Calculations on Sb<sub>2</sub>AlNAs<sub>2</sub> (P3m1) with SG4 yield a calculated band gap of 0.00 eV.

Calculations on ordered AlAs<sub>0.5</sub>Sb<sub>0.5</sub> (Pmn2<sub>1</sub>) (in the Ga<sub>2</sub>AsSb lattice) with HISS+SOC yield a calculated band gap of 1.60 eV.